Simulation summary

With r²SCAN, we obtain for triclinic CCe3I5 in P-1, triclinic a shortest C–C bond length of 1.42 Å, a shortest Ce–C bond length of 2.35 Å and a shortest Ce–I bond length of 3.11 Å.
With r2SCAN+U, we obtain for orthorhombic nickel orthoborate in Pnnm, orthorhombic a shortest B–O bond length of 1.37 Å and a shortest Ni–O bond length of 2.03 Å.
With r²SCAN, we obtain for monoclinic Cr2FeTe4 in C2/m, monoclinic a shortest Cr–Te bond length of 2.74 Å and a shortest Fe–Te bond length of 2.76 Å.
With r2SCAN+rVV10, we obtain for tetragonal BaBiFMn in P4/nmm, tetragonal a shortest Ba–F bond length of 2.66 Å and a shortest Mn–Bi bond length of 2.83 Å.